DFT results

Crystal; Space group; Case; Theory; Remark; Result
WSi2; I4/mmm; O atoms randomly occupying interstitial sites, 3.2 per 100 lattice sites; r²SCAN on PBEsol geometries; -; "approx. W share of PDOS(EF) 80 %; approx. Si share of PDOS(EF) 19 %; approx. O share of PDOS(EF) 1 %"
Ru2Al3; I4/mmm; randomly distributed Ru vacancies, 6.0 per 100 lattice sites, or 15% of the Ru sites; r²SCAN on PBEsol geometries; -; "approx. Al share of PDOS(EF) 12 %; approx. Ru share of PDOS(EF) 88 %"
RhAl; Pm-3m; chemical (antisite) disorder, long-range order parameter 0.00, where 1 is ordered and 0 random; r²SCAN on PBEsol geometries; "the lattice partly rebuilt itself on relaxing; a cell changed shape, which a film might not allow; not fully relaxed"; "approx. Rh share of PDOS(EF) 95 %; approx. Al share of PDOS(EF) 5 %"
W2N; I41/amd; randomly distributed W vacancies, 3.1 per 100 lattice sites, or 5% of the W sites; r²SCAN on PBEsol geometries; -; "approx. W share of PDOS(EF) 93 %; approx. N share of PDOS(EF) 7 %"
CoSi; P213; Co randomly substituted for Si, 6.2 per 100 lattice sites, or 12% of the Si sites, begun with parallel moments; DFT-PBEsol; -; "approx. Co share of PDOS(EF) 97 %; approx. Si share of PDOS(EF) 3 %"
Al3Sc; Pm-3m; H atoms randomly occupying interstitial sites, 2.9 per 100 lattice sites, begun on the site that a learned potential chose; r²SCAN on PBEsol geometries; the interstitials may not be on their most stable site; "approx. Sc share of PDOS(EF) 70 %; approx. Al share of PDOS(EF) 30 %; approx. H share of PDOS(EF) 0.0 %"
amorphous Al2Ti; -; melt-quenched; r²SCAN on PBEsol geometries; a learned potential made the glass; "Al share of the Fermi-level PDOS (approx.) 10 %; Ti share of the Fermi-level PDOS (approx.) 90 %"
HfN; Fm-3m; C randomly substituted for N, 12.0 per 100 lattice sites, or 24% of the N sites; r²SCAN on PBEsol geometries; -; "approx. Hf share of PDOS(EF) 82 %; approx. N share of PDOS(EF) 14 %; approx. C share of PDOS(EF) 4 %"